Calculated properties

At the TASK level, (V_As + Cl) near the interface of cation-terminated In0.5Ga0.5As(001) with overlying Al2O3 (2.0 Å below interface 1 on the In0.5Ga0.5As side, top Al2O3/cation-terminated In0.5Ga0.5As(001) interface) (remark: one site in one model; the same calculation in HSE06 missed its lab check) shows a Fermi level position above the In0.5Ga0.5As VBM where the stable charge state changes between +2 and 0 of 0.47 eV.
At the rev-vdW-DF2 level, the CoSi2(110) slab with one Sc atom substituted at the Si site 1.9 Å below its Co/Si-terminated surface shows a height h of Sc above the top atoms of the bare surface of -1.78 Å, a deviation of the scandium atom from the regular lattice position of 0.09 Å, a Sc–Co NN distance of 2.40 Å, a Sc–Si NN distance of 2.71 Å, a q_Bader(Sc) of 1.33 e and a maximum atomic displacement d_max in the host of 0.19 Å.
At the RPBE level, Rh at the Σ3 (112)[1-10] symmetric tilt grain boundary of bcc Mo (one segregated atom for every 0.73 nm² of boundary) (remark: the same calculation in r2SCAN missed its lab check) shows an energy change on moving the solute from a substitutional site in bulk Mo to the most stable segregation site of -0.51 eV.
According to r²SCAN, the Ca–Hf complex (Ca_Y–Hf_Y) in cubic Y2O3 (most stable configuration of each charge state) (remark: the supercell may bias an open shell's anisotropy; unreliable, as a carrier is only weakly bound; not checked against measurements) has a P_min (q = -1, EF at VBM), lowest principal value of the elastic dipole tensor Pij (P > 0 for expansion) of -4.2 eV, a middle eigenvalue of the elastic dipole tensor, charge state -1, EF at the valence band maximum (positive for lattice expansion) of -3.6 eV and a P1 in the -1 charge state for EF = Ev (elastic dipole principal values ordered P1 ≥ P2 ≥ P3, positive for dilatation of the crystal) of -0.9 eV.
At the r2SCAN on HSE06 geometries level, S on O's site next to Sn on Si's site in α-quartz SiO2 in P3221 (charge -1, spin 1/2, about C1 symmetry, nucleus: Sn with 3 O at 1.98 to 2.01 Å and 1 S at 2.49 Å, part of the defect and with the most spin) shows an atomic spin population (Voronoi partitioning) of 0.393 electrons.
At the PBEsol ΔSCF on r2SCAN+rVV10 geometries level, an F atom (bonded to Hf of the surface) of intact adsorbed SF4 on hydroxylated monoclinic HfO2(-111), with 2.3 terminal OH and 2.3 bridging OH per nm² (coverage 0.76 per nm²) (remark: its lab check passed, but had no case like this; partly dissociated, with a bond stretched by over 18%; at best metastable, as a reacted form is lower) shows a F 1s binding energy (referenced to the vacuum level of the adsorbate-free surface, calibrated to one measured line) of 689.46 eV.
At the HSE level, the C–C complex (C_Si–C_Si) in 4H-SiC in P6_3mc (most stable configuration of each charge state) (remark: the pair may not be bound; not checked against measurements) shows an Ω_rel at q = 0 of -19.9 Å^3, a rate of change of formation energy with (001) in-plane biaxial tensile strain at charge 0 of 528 meV/%, a minimum ∂E_form/∂ε over orientations, uniaxial tension along [100] with lateral relaxation, charge state 0 of 202 meV/% and a highest slope of formation energy vs. tensile strain among defect orientations, uniaxial stress along [100], charge 0 of 221 meV/%.
According to PBE0-D3(BJ)//ωB97X-D3(BJ), the gas-phase protolysis ScCl3 + CH3CH2OH → Sc(CH3CH2O)Cl2 + HCl (remark: the same calculation in ωB97M-V missed its lab check on transition metals' reaction enthalpies) has an enthalpy change from reactants to products at 298 K of 11.7 kJ/mol.
At the r²SCAN level, an O atom (bonded to 3 Ga; 3.90 Å from the defect) at interstitial H (charge -1; as H on metal; nearest metals Ga at 1.5 Å, Ga at 2.2 Å, Ga at 2.7 Å, Ga at 2.8 Å and Ga at 2.9 Å) in amorphous Ga2O3 (remark: such values missed their lab check; a learned potential made the glass; usually not the lowest form at this charge) shows a ¹⁷O QCC (C_Q) of 3.27 MHz and a quadrupolar asymmetry of 0.56.
At the r2SCAN+rVV10 level, a free-standing (-111) slab of monoclinic (P21/c) Hf0.5Zr0.5O2 with 6 cation layers (Hf and Zr in alternate planes, bare, 2 In on Hf sites and 1 O vacancy per 44 Å² cell, dopants in the second cation layer) (remark: this method missed its lab check; includes a move of the O vacancy to the surface) shows an In segregation energy from the middle of the slab, negative values favourable of -0.336 eV per In.
At the r²SCAN level, the 12 non-hydroxyl O atoms (those within 4 Å of the defect) at interstitial H (charge -1; as a hydroxyl; nearest metals In at 2.6 Å, In at 2.7 Å, In at 2.7 Å, In at 2.9 Å and In at 2.9 Å) in amorphous In2O3 (remark: not checked against measurements; a learned potential made the glass; metals trap two of the electrons, and in HSE06 such forms are almost never as stable as charge +1; includes a lasting rearrangement of the glass; without the cell's charged background, about 0.2 eV higher per unit of positive charge) shows a mean initial-state ΔEB(O 1s) relative to the same atoms with no defect of -0.18 eV.
According to r²SCAN, AlP (space group F-43m) doped with Si to 1.5×10²¹ cm⁻³ (6.25% substitution of Al) (periodic doping, neutral charge state, lattice vectors held at pristine r2SCAN values, -43m symmetry at the dopant) (remark: not checked against measurements) has an average bond length around Si of 2.296 Å, a displacement Δr of Si relative to the host lattice site of 0.00 Å and a mean NN distance dNN of the replaced atom (undoped host) of 2.372 Å.
At the r2SCAN ΔSCF level, an N atom (bonded to 1 N at 1.34 Å and 3 Ti at 2.03 to 2.08 Å; 2.5 Å from the defect's centre; 0.4 Å into the electrode from the electrode's outer plane) at interstitial F (2.4 Å into the electrode from the electrode's outer plane) in a stack of monoclinic ZrO2(010) slab contacted on both sides by TiN(001), with a surplus of 5.5 O atoms nm⁻² (remark: atoms' shifts narrowly missed their lab check; one small model of the interface; includes a wider rearrangement of the stack; atoms move off their sites) shows a ΔBE (N 1s, same atom, with defect minus without) of 0.77 eV.
At the LC-ωPBE-D3(BJ)/SMD//B3LYP-D4 level, the aqueous oxidation of the Ge-Ge bond of Ge(GeH3)3-GeH3 (a cluster model of germanium) by H2O2 (3 further explicit waters, etchant at 1 mol/L, one-step oxidation) (remark: this method missed its lab check; the change with temperature is unreliable; ωB97M-V's barriers for Ge and SiGe are far above those from measured etch rates) shows a log10 of the pseudo-first-order Eyring rate constant per bond in s⁻¹ at 80 °C and 1 mol/L etchant of -17.8.
At the LC-ωPBE-D3(BJ)/SMD//B3LYP-D4 level, the aqueous cleavage of the Ti-N bond of Ti(NH2)3-NHTi(NH2)3 (a cluster model of a nitrogen-rich nitride of Ti) by HO2⁻ (keeping its O-O bond) (explicit solvation by 3 further H2O, 1 mol dm⁻³ etchant, mechanism in which the metal first coordinates the new ligand) (remark: this method missed its lab check; the metal has fewer neighbors than in many solids, so may react far more easily than its film; the metal may hold too few waters; ωB97M-V's barriers on metals are below measured ones; forms with a further bridge, which can be much lower, were left out) shows a Gibbs free energy of activation ΔG‡ at 25 °C for the greatest climb from the reactants or any previously reached minimum of 45.8 kJ/mol and a log10 of the pseudo-first-order Eyring rate constant per bond in s⁻¹ at 25 °C and 1 mol/L etchant of 4.8.
According to PBEsol with a finer k-mesh on r2SCAN+rVV10 geometries, a shorted capacitor of polar (Pca21) ZrO2 (001) between Cr(110) electrodes (8 cation planes thick, bcc Cr strained to fit the film, abrupt single-domain model, polarization counted from cubic fluorite) (remark: the same calculation in HSE06 missed its lab check) has an electron injection barrier at the electrode from which the polarization points away of 1.13 eV, an electron SBH at the interface on the head side of the polarization vector of 0.97 eV, a p-type Schottky barrier with polarisation pointing away from the interface of 2.74 eV and a Φp (P pointing toward the interface) of 2.89 eV.
According to r²SCAN, an O atom (bonded to 3 In; 3.56 Å from the defect) at an O vacancy holding one H (charge -1; as H on metal; the missing O was bonded to 3 In and 1 Ga; nearest metals Ga at 1.6 Å, In at 1.8 Å, In at 2.3 Å, In at 2.7 Å and In at 3.4 Å) in amorphous In-Ga-Zn oxide (In:Ga:Zn = 3:1:1) (remark: not checked against measurements; a learned potential made the glass; metals trap two of the electrons, and in HSE06 such forms are almost never as stable as charge +1; without the cell's charged background, about 0.2 eV higher per unit of positive charge; with the core hole its sign may differ) has an O 1s binding energy shift without final-state effects, relative to the O average in the defect-free film of -0.37 eV and an O 1s binding energy shift in the initial-state approximation, relative to the same atom without the defect of 0.07 eV.
According to r²SCAN, an O atom (bonded to 1 In and 2 Ga; 1.92 Å from the defect) at an O vacancy holding two H (charge +2; as one H on metal and a hydroxyl; the missing O was bonded to 2 In and 2 Ga; nearest metals Ga at 2.0 Å, In at 2.3 Å, Ga at 2.3 Å, In at 3.0 Å and In at 3.3 Å) in indium gallium oxide (amorphous, 1 In per 1 Ga) (remark: such values missed their lab check; a learned potential made the glass) has a ¹⁷O QCC (C_Q) of 3.94 MHz and a quadrupolar asymmetry of 0.42.
According to r²SCAN, an O atom (bonded to 1 In and 2 Zn; 1.56 Å from the defect) at interstitial H (charge +1; as a hydroxyl; nearest metals Zn at 2.3 Å, Zn at 2.4 Å, In at 2.6 Å, In at 2.8 Å and In at 2.9 Å) in indium zinc oxide (amorphous, 1 In per 3 Zn) (remark: not checked against measurements; a learned potential made the glass; without the cell's charged background, about 0.2 eV higher per unit of positive charge; with the core hole its sign may differ) has an O 1s binding energy shift without final-state effects, relative to the O average in the defect-free film of 0.38 eV and an O 1s binding energy shift in the initial-state approximation, relative to the same atom without the defect of 0.62 eV.
At the ωB97M-V//ωB97X-D3(BJ) level, the gas-phase dissociative ionization e⁻ + Ni(OH)(iPr-amd) → Ni(iPr-amd)⁺ + OH + 2 e⁻ (iPr-amd: N,N'-diisopropylacetamidinato) (remark: not checked against measurements) shows a reaction threshold energy from thermochemistry at 0 K of 10.16 eV.
According to r2SCAN on HSE06 geometries, the Ge–O complex (Ge_Al–O_i) in α-Al2O3 in R-3c (defect charge 0, electron spin 1/2, point symmetry ~C1) (remark: this charge is never the stable one) has a net unpaired spin on all aluminum atoms combined of -0.01 electrons, a net unpaired spin on all germanium atoms combined of -0.01 electrons and a net unpaired spin on all oxygen atoms combined of 1.02 electrons.
At the CCSD(T)//ωB97X-D3(BJ) level, the gas-phase ligand exchange GeH4 + Al(C2H5)3 → GeH3CH2CH3 + AlH(C2H5)2 (remark: not checked against measurements) shows an enthalpy change from reactants to products at 298 K of 5.2 kJ/mol.
According to r2SCAN+rVV10//rev-vdW-DF2, IrF6/IrSi(011) (b < a < c setting, Si-terminated) with 7.6 Cl/nm² preadsorbed (lateral cell area: 1.57 nm²) (remark: the same calculation in rev-vdW-DF2 missed its lab check on clean surfaces) has a surface binding energy of the adsorbate, Eb (negative if bound) of -2.74 eV.
At the PBE0-D3(BJ)//ωB97X-D3(BJ) level, the reactant complex of the gas-phase abstraction Mo(PhEt)2 + CH3 → Mo(cyclo[C(CH2CH2)CHCHCHCHCH])(PhEt) + CH4 (doublet; PhEt: ethylbenzene) (remark: not checked against measurements) shows a H − H(separated reactants) at 298 K of -5.5 kJ/mol.